DFT results

## V_S near the interface of amorphous Al2O3 deposited on monolayer MoS2, depth 1.5 Å in the MoS2 monolayer from interface 1, 3 Mo neighbours
HSE06+D3(BJ) results
remark: one site in one model; this method missed its lab check
isotropic Mo-95 hyperfine coupling of the atom with the most spin (charge state +1): -32.7 MHz

## V_S near the interface of amorphous HfO2 deposited on monolayer MoS2, depth 1.5 Å in the MoS2 monolayer from interface 1, 3 Mo neighbours
HSE06+D3(BJ) results
remark: one site in one model; this method missed its lab check
isotropic Mo-95 hyperfine coupling of the atom with the most spin (charge state +1): -24.6 MHz